{"compound": "FrTlInCl3", "space_group": "Cmmm", "method": "PBEsol", "remark": "doubtful: the cell and its end members may not have kept one structure", "energy of mixing from FrTl2Cl3 and FrIn2Cl3 in the I4/mmm structure [meV/atom]": 0.071}